[DFT (PBE)] PbSiZn (P6₃/mmc, hexagonal) (remark: doubtful): electronic DOS in a window of about ±0.2 eV centered on the Fermi energy = 0.498 states/eV per atom